Relaxed structures from a DFT study of a regular O atom (as a self-trapping site) near the interface of amorphous Al2O3 on amorphous InGaZn4O7

They can include metastable forms and reference structures, such as a clean host or a free molecule. Learned potentials proposed many of the starting structures, and made any amorphous part.

A periodic cell (Al52Ga11In11O155Zn44, charge +1, net moment 1 μB), relaxed in HSE06:
273
Lattice="11 0 0 0 11 0 0 0 25.5228" pbc="T T T"
Al 3.612 1.346 0.025
Zn 3.561 4.38 0.033
Zn 0.55 1.341 0.147
O 5.502 3.874 0.154
O 8.566 7.781 0.194
Al 10.681 4.599 0.332
Zn 2.289 6.935 0.29
Zn 10.533 7.917 0.421
Zn 5.094 8.656 0.369
Ga 6.646 0.514 0.486
O 7.002 9.745 0.585
In 7.581 5.865 0.657
O 3.199 8.823 0.759
Zn 8.618 2.322 1.392
O 2.995 5.611 1.427
O 6.024 7.235 1.448
O 3.953 1.863 1.685
O 10.431 1.569 1.81
O 7.768 4.01 2.049
O 6.872 1.381 2.096
O 10.842 4.494 2.128
O 0.843 7.619 2.105
In 7.749 8.495 2.132
In 5.713 3.208 2.222
Zn 4.461 6.535 2.365
Zn 1.346 5.736 2.548
O 8.664 6.634 2.606
Zn 2.362 8.886 2.58
Zn 10.711 10.901 2.746
Ga 3.051 0.959 3.028
O 9.529 9.388 2.968
O 1.671 10.674 3.043
Zn 0.337 2.805 3.124
O 4.879 4.884 3.293
Zn 10.456 7.694 3.534
In 8.926 4.83 3.635
O 3.795 7.917 3.62
O 6.98 9.662 3.686
Zn 6.277 0.643 3.822
O 2.162 2.439 3.782
O 4.38 10.988 3.83
O 5.466 2.52 4.303
O 1.941 5.464 4.431
Zn 5.291 8.939 4.433
In 3.423 3.874 4.574
Ga 8.671 10.05 4.632
O 10.213 3.369 4.713
O 10.286 0.178 4.771
Zn 5.763 5.723 4.815
O 0.905 8.365 4.877
O 9.94 6.283 5.052
Zn 2.604 7.318 5.073
Zn 1.048 10.314 5.103
O 7.563 4.968 5.277
O 7.672 0.495 5.422
O 6.367 7.363 5.538
Zn 4.218 0.43 5.717
In 0.396 4.838 5.748
Zn 9.602 1.667 5.848
O 8.93 8.641 5.788
Ga 8.136 6.855 5.896
In 6.315 3.197 6.104
O 4.61 4.639 6.062
O 2.371 0.191 6.211
O 5.094 9.729 6.192
In 10.742 7.939 6.61
O 1.785 3.575 6.693
O 3.252 7.72 6.846
Zn 6.595 10.802 6.935
O 5.311 1.453 6.995
O 8.055 2.26 6.973
Zn 1.543 1.647 7.062
Zn 5.325 8.12 7.229
O 0.567 6.154 7.435
Zn 2.739 9.565 7.472
O 10.686 1.506 7.608
O 0.735 9.429 7.557
O 8.739 6.903 7.722
Zn 4.735 5.112 7.953
O 6.346 4.029 8.095
Zn 2.342 6.78 8.243
Ga 2.026 3.835 8.534
O 5.64 6.737 8.523
O 6.758 9.637 8.458
Zn 4.237 1.161 8.59
Zn 0.033 10.815 8.658
Zn 7.013 2.403 8.839
Zn 9.961 2.825 8.794
Zn 7.371 5.63 8.807
O 2.559 2.104 8.892
O 3.837 10.284 8.922
Zn 10.273 5.723 8.971
O 3.172 5.118 9.1
In 8.333 8.513 9.133
O 8.842 4.402 9.285
O 0.474 4.009 9.484
O 9.498 10.127 9.703
O 5.701 1.415 9.919
O 2.376 7.724 9.866
O 8.576 2.027 10.056
Zn 5.704 10.226 10.105
O 10.465 7.112 10.287
O 1.174 10.977 10.258
O 7.565 7.064 10.393
Zn 5.55 7.257 10.395
In 2.855 9.605 10.696
Ga 8.564 0.359 10.839
In 2.153 1.688 10.999
Ga 8.426 3.665 11.128
Ga 1.106 7.265 11.076
Zn 3.487 5.106 11.25
O 4.773 8.824 11.232
O 6.608 3.891 11.315
Ga 5.402 2.463 11.399
Zn 10.794 9.982 11.419
O 7.169 10.391 11.387
O 3.705 3.178 11.466
Zn 0.433 4.413 11.461
Zn 8.989 6.968 11.742
O 3.508 0.31 11.806
O 9.598 4.923 11.833
O 4.966 6.139 11.947
O 1.211 8.82 12.043
O 1.731 5.778 12.063
O 9.804 0.45 12.164
O 0.734 2.651 12.17
O 9.418 8.67 12.646
Zn 6.478 5.287 12.784
O 8.45 2.627 12.877
Zn 4.744 7.85 12.986
Zn 7.748 9.583 13.046
O 5.636 1.632 13.126
Ga 10.189 1.986 13.147
Al 4.13 0.527 13.416
O 8.006 6.245 13.603
Zn 0.029 8.581 13.703
Zn 9.667 5.29 13.805
O 3.019 7.539 13.887
Ga 7.116 2.412 14.124
Zn 4.314 3.25 14.111
Al 2.021 6.077 14.052
O 6.354 8.334 14.107
Zn 1.573 2.678 14.173
O 2.73 4.428 14.236
O 0.227 6.667 14.227
O 3.195 1.658 14.269
O 6.19 4.063 14.339
O 4.236 9.986 14.341
O 0.196 1.242 14.431
O 10.516 3.723 14.392
O 7.213 10.652 14.617
O 1.245 9.629 14.847
Al 7.572 7.315 14.979
Al 2.863 8.923 14.955
Al 5.796 9.768 15.265
Al 0.368 10.997 15.573
O 7.805 1.891 15.771
O 9.052 7.821 15.84
Al 8.129 0.183 15.994
O 4.341 5.688 16.016
O 1.817 6.01 15.986
O 9.713 10.418 15.967
Al 10.754 3.773 16.113
Al 5.894 4.777 16.065
Al 0.181 6.714 16.056
O 4.592 3.241 16.168
Al 2.956 4.443 16.154
O 6.807 6.377 16.226
O 1.489 3.259 16.26
O 5.33 0.163 16.564
O 10.1 5.418 16.579
O 3.184 8.412 16.598
O 6.378 8.903 16.704
O 7.394 4.158 16.982
Al 9.728 8.96 16.976
O 0.907 0.545 17.07
Al 4.84 1.782 17.126
O 0.33 8.189 17.072
O 9.845 2.879 17.252
Al 3.513 6.494 17.415
Al 1.615 2.005 17.539
Al 7.96 2.538 17.534
Al 8.551 5.362 17.546
O 7.735 0.021 17.735
Al 6.42 7.458 17.796
Al 1.92 8.65 17.836
O 3.282 1.537 17.948
O 3.062 4.732 17.934
Al 6.083 10.246 17.983
O 6.166 2.343 18.215
O 5.024 6.559 18.44
O 7.783 6.599 18.562
O 2.418 7.196 18.63
O 9.477 9.434 18.672
O 2.211 10.035 18.842
O 1.089 2.949 18.928
O 8.787 1.904 19.096
Al 10.195 3.078 19.107
O 9.169 4.581 19.102
O 5.98 8.821 19.079
Al 8.938 0.144 19.243
O 5.083 0.133 19.324
Al 3.323 0.339 19.251
Al 2.504 4.189 19.486
Al 5.736 3.108 19.726
O 3.939 3.119 20.11
O 6.45 4.7 20.061
O 1.137 5.295 20.075
Al 5.189 5.94 20.086
Al 9.999 8.512 20.069
Al 8.178 5.631 20.151
O 0.725 8.413 20.152
O 10.669 0.253 20.266
Al 2.026 6.96 20.335
Al 1.176 10.147 20.422
O 9.32 7.008 20.47
O 3.57 5.587 20.643
Al 5.042 8.649 20.571
O 7.752 10.813 20.56
O 2.44 0.425 20.788
Al 6.1 0.351 20.854
O 10.531 3.031 20.946
O 3.313 8.34 20.975
O 5.897 2.072 21.149
O 5.852 7.165 21.199
Al 0.568 4.363 21.423
Al 10.742 1.429 21.667
O 9.513 9.193 21.652
O 5.298 9.993 21.66
Al 4.254 2.639 21.848
O 8.368 5.555 22.027
O 2.183 3.769 22.053
O 1.832 6.642 22.138
Al 9.018 7.304 22.191
Al 8.402 10.497 22.228
O 0.945 10.08 22.36
O 9.232 1.135 22.524
Al 3.281 5.343 22.507
Al 2.345 0.326 22.576
Al 2.974 8.077 22.738
O 3.952 1.157 22.775
O 4.71 4.088 22.823
O 1.059 1.62 22.942
O 6.835 0.332 22.998
O 10.786 4.82 22.964
O 7.632 7.929 23.027
Al 5.97 7.226 23.089
O 4.206 6.838 23.17
Al 8.955 4.595 23.34
O 10.426 7.498 23.277
O 7.556 3.394 23.404
Al 10.61 9.315 23.364
Al 5.066 10.575 23.379
Al 7.895 1.672 23.537
O 3.255 9.854 23.483
Al 0.807 6.364 23.642
Al 1.633 3.276 23.767
O 8.959 9.954 23.895
Al 6.04 4.227 24
O 2.28 5.105 24.094
O 5.759 8.88 24.093
O 6.52 5.89 24.236
O 1.923 7.883 24.202
Al 7.7 8.898 24.557
O 2.99 2.733 24.765
Al 2.115 9.573 24.993
O 5.046 0.416 25.08
O 0.381 3.178 25.097
O 9.072 4.767 25.123
O 0.293 9.552 25.077
O 8.016 1.488 25.262
O 0.353 6.16 25.424
O 2.173 0.314 25.518
